Calculated properties

AM05 predicts that Sc6SnPbS (P3m1) (remark: doubtful: it includes the strain energy of another functional's geometry) has a ΔH_mix relative to Sc6Sn2S (P-3m1) and Sc6Pb2S (P-3m1) of 0.653 meV/atom.